Computed values

formula  space group  system  method  remark  result
O at an interstitial site in a-InGaZnO4  -  peroxide site, bond lengths at q = 0: O–In 2.16 and 2.40 Å on one end, O–Ga 1.86 Å and O–In 2.24 Å on the other  HSE06 (relaxed in HSE06)  a learned potential made the glass; not checked against measurements, and a related check on crystals missed; one site in one model  (0/-) thermodynamic transition level below the conduction band edge 1.04 eV; (-/2-) thermodynamic transition level below the conduction band edge 1.57 eV; (0/2-) thermodynamic transition level above the valence band edge 1.09 eV; (0/-) thermodynamic transition level above the valence band edge 1.36 eV; (-/2-) thermodynamic transition level above the valence band edge 0.82 eV
intermediate in the aqueous oxidation of the Si-H bond of SiH2(GeH3)-H (a cluster model of SiGe) by peracetic acid  -  3 further explicit waters, etchant at 1 mol/L, multistep oxidation; at this point: adduct  ωB97M-V/SMD//B3LYP-D4  -  bond order (Wiberg) of the Si–H linkage to the departing fragment 0.89; IAO net charge q(Si) of the central atom 0.64 e; IAO atomic charge on the departing H atom -0.18 e; bond order (Wiberg) of the new Si–O linkage 0.32
gas-phase electron–TiClBr2 collision process yielding the TiClBr⁺ fragment ion, a neutral Br atom and 2 free electrons  -  -  CCSD(T)//ωB97X-D3(BJ)  not checked against measurements  thermochemical threshold at 0 K 11.89 eV
gas-phase abstraction Ir(EtCp)(cod) + OH → Ir(cyclo[C(CH2CH2)CHCHCHCH])(cod) + H2O  -  cod: 1,5-cyclooctadiene  PBE0-D3(BJ)//ωB97X-D3(BJ)  the same calculation in ωB97M-V missed its lab check on activation energies  H(TS) − H(separated reactants) at 298 K on the doublet (S = 1/2) surface -29.7 kJ/mol
bare (10-10)-oriented GaN substrate  -  etch step *NH2 + *NH → *N + NH3(g) (NH3 forming from NH2 and a neighbouring NH; once the site has reacted with 3 HCl), lateral cell size: 0.99 nm²  HSE06-D3(BJ)//r²SCAN+rVV10  not checked against measurements; a better way to the gas may need less  desorption energy E_des of the volatile product 1.53 eV
wurtzite zinc(II) oxide  -  V_O-H_i associate, net spin moment: 0 μB for charge +3, 1 μB for charge +2, metastable defect configuration for charge +2  DD-r²SCAN  one charge is never the lowest (negative U); the pair isn't bound at some charges; from an extrapolated curve; such values missed their lab check  relaxation energy in charge state +2, from the equilibrium geometry of charge state +3 0.97 eV; HR factor, q = +2, starting at the q = +3 geometry 52
(101) surface of α-cristobalite SiO2 with a single-silanol density of 4.9 nm⁻²  -  O atom (in C9H17HfN2O3; bonded to H and O; donating an H bond to O) of the adsorbed product of the step O-Hf(C5H5)(NMe2)2* + O3 → O-Hf(C5H5)(NMe2)(NMeCH2-OOOH)* (earlier: HfCp(NMe2)3 binds at O-H and loses NMe2 as HNMe2), adsorbate coverage of 0.61 per nm²  r²SCAN+rVV10  the product may have lower forms  length of the O–H bond 0.98 angstrom; internuclear distance of the oxygen-oxygen bond 1.44 angstrom; r(H···O) as hydrogen-bond donor 1.79 angstrom; perpendicular height above the outermost heavy atom of the adsorbate-free substrate 2.0 angstrom
wurtzite aluminum nitride  P6_3mc, hexagonal  B_Al-V_Al associate, charge 0, spin 3/2, about C1 symmetry, nucleus: N with 1 B at 1.59 Å and 2 Al at 1.93 to 1.94 Å, with the most spin  HSE06  -  local p-channel spin population (PAW-sphere projection) 0.508 electrons